According to r²SCAN+rVV10, C9H7NO4Zn (C2/c) has a hole effective mass at 9° from the normal to the bc plane of 2.8 m_0, a hole band mass in a direction inclined at 9° to [001] of 9.0 m_0 and a m_h* along b of 14 m_0.

According to DFT-r2SCAN, KH3Cl4 (R-3c) has a hole effective mass in the ab plane of 14 m_0 and a hole effective mass along c of 9.3 m_0.